Ni₆Sc₁₂Ge in Im3̄ by r²SCAN → Ni–Ni nearest-neighbor distance 2.37 Å, Sc–Ni nearest-neighbor distance 2.43 Å, Sc–Ge nearest-neighbor distance 3.14 Å
AgPdBa₄ in C2/c by r2SCAN+rVV10 → Ba–Pd nearest-neighbor distance 3.11 Å, Ba–Ag nearest-neighbor distance 3.26 Å